DFT results

Task: estimate the r2SCAN meta-GGA result for a (104) slab of Ni$_3$PtAl$_4$ (P4/mmm) (non-spin-polarized).
Answer: γ$_{surf}$ 1.6 J/m2

Task: estimate the r²SCAN+rVV10 result for the (021) surface of Ga2Te3 (Cc).
Answer: γ$_{surf}$ 0.5 J/m2